Simulation summary

| formula | space group | system | theory | remark | density of states within about 0.2 eV of the Fermi level [states/eV per atom] | energy relative to the unstrained cell [meV/atom] |
|---|---|---|---|---|---|---|
| tetragonal Ca$_5$Au$_4$Mg | P4/mmm | -2.4% [001] uniaxial strain | SOGGA | doubtful | 0.645 | 1.781 |